{"formula": "TaNbN2", "sg": "P-6m2", "case": "+2.4% biaxial strain in the (10-10) plane", "xc": "PET-OMat-S (machine-learned potential)", "average volume per atom [Å^3/atom]": 11}
{"formula": "InZnScO4", "sg": "R3m", "xc": "r2SCAN meta-GGA", "a [angstrom]": 3.412, "unit-cell parameter c [angstrom]": 26.45, "ρ_calc [g/cm³]": 5.403, "mean nearest-neighbor separation [angstrom]": 2.034, "shortest center-to-vertex distance in the Sc coordination polyhedron [angstrom]": 1.970, "maximum first-shell bond length around scandium [angstrom]": 2.139}